crystal & theory & remark & result \\
\hline
fragmentation of an isolated Co(CO)(NO)(OH$_{2}$) molecule into Co(CO)(OH$_{2}$)⁻ and NO upon electron attachment & ωB97M-V//ωB97X-D3(BJ) & not checked against measurements; spin-contaminated; a ground state's spin is unsure & thermochemical threshold E$_{th}$(0 K) 1.37 eV \\
Ge substituting for Mo in free-standing monolayer 2H-MoS$_{2}$ & rev-vdW-DF2 & not checked against measurements & formation energy when neutral (from diamond-structure Ge and bcc Mo) 5.22 eV \\